Simulation summary

Calculations on NiSi2 thermal ALD with alternating NiCl2 and SiH3N(CH3)2 pulses, NiCl2 first, on Si-terminated NiSi2(111) (doses: 10 Pa for 2 s then 100 Pa for 10 s, with 5 s purges) with a mean-field microkinetic model on rev-vdW-DF2 (worse than guessing on published processes) (remark: this model missed its lab check; growth from the precursor alone may be false; some by-products' volatility is assumed; saturation is unsure, as dense layers rebuild the surface; self-limited growth; the amount may depend on the film's assumed reach; growth may be false, as a reactant would probably just condense) yield a net Ni gain per ALD cycle at a substrate temperature of 200 °C of 23 atoms/nm² and a net Si gain per ALD cycle at a substrate temperature of 200 °C of 46 atoms/nm².
Calculations on thermal ALD of NiSi on Ni/Si-terminated NiSi(111) from Ni(dmap)2, then SiH3CH3 (doses: 10 Pa for 2 s then 100 Pa for 10 s, with 5 s purges, dmap: 1-dimethylamino-2-propoxide) with a mean-field microkinetic model on RPBE//rev-vdW-DF2 (worse than guessing on published processes) (remark: this model missed its lab check; the precursor already loosens a ligand as it lands; the model has no sink for the precursor's carbon, so any that stays limits growth; saturation is unsure, as dense layers rebuild the surface; no growth of NiSi, with solid C favoured; that may be false, as this functional puts deposition too far uphill; not yet steady) yield a net Ni gain per ALD cycle at a substrate temperature of 300 °C of 0.00 atoms/nm² and a net Si gain per ALD cycle at a substrate temperature of 300 °C of 0.013 atoms/nm².
Calculations on thermal ALD of Ni2Si on Ni-terminated δ-Ni2Si(100) (axes b < a < c) from NiCp2, then SiH3CH3 (doses: 10 Pa for 2 s then 100 Pa for 10 s, with 5 s purges) with a mean-field microkinetic model on rev-vdW-DF2 (worse than guessing on published processes) (remark: this model missed its lab check; the model has no sink for the precursor's carbon, so any that stays limits growth; saturation is unsure, as dense layers rebuild the surface; no growth of Ni2Si, with solid C favoured; that may be false, as this functional puts deposition too far uphill) yield a net Ni gain per ALD cycle at a substrate temperature of 100 °C of 0.00 atoms/nm², a net Si gain per ALD cycle at a substrate temperature of 100 °C of 0.00 atoms/nm², a net Ni gain per ALD cycle at a substrate temperature of 300 °C of 0.00 atoms/nm², a net Si gain per ALD cycle at a substrate temperature of 300 °C of 0.00 atoms/nm², a net Ni gain per ALD cycle at a substrate temperature of 400 °C of 0.00 atoms/nm² and a net Si gain per ALD cycle at a substrate temperature of 400 °C of 0.00 atoms/nm².